DFT results

| Crystal | Method | Remark | Result |
|---|---|---|---|
| SiO on Al/Rh-terminated RhAl(110) | r²SCAN+rVV10//rev-vdW-DF2 | the same calculation in rev-vdW-DF2 missed its lab check | ΔE_ads (negative for stable adsorption) -3.18 eV; formation energy taking H2O(g), SiH4(g) and H2(g) as reference states -1.42 eV |
| adsorbed SiHF3 on the Si-terminated (011) facet of IrSi (axes chosen so that b < a < c) | r²SCAN+rVV10//rev-vdW-DF2 | the same calculation in rev-vdW-DF2 missed its lab check | ΔE_ads (negative for stable adsorption) -0.32 eV; formation energy taking HF(g), SiH4(g) and H2(g) as reference states -4.47 eV |